Calculated properties

Calculations on aqueous Si-O hydrolysis of Si(OH)3-OPO(OH)2 with NH3 as helper (cluster model of phosphosilicate glass) (plus 3 explicit H2O, etchant conc. 1 M, proceeding associatively) with ωB97M-V/C-PCM//B3LYP-D4 (remark: this method missed its lab check) yield a Gibbs energy barrier at 25 °C (largest rise from the reactants or any minimum reached first) of 44.3 kJ/mol and a log10 of the Eyring rate per bond in s⁻¹ (25 °C, 1 mol/L of etchant) of 5.0.